DFT results

formula  system  functional  remark  quadrupole coupling C_Q of ¹⁷O [MHz]
amorphous InGaZnO4 quenched at 3 K/ps  O atom (bonded to 2 In, 1 Ga and 1 Zn at 1.88 to 2.26 Å), quenched sample no. 7, free of defects  HSE06 on r²SCAN geometries  such values missed their lab check; a learned potential made the glass  -2.51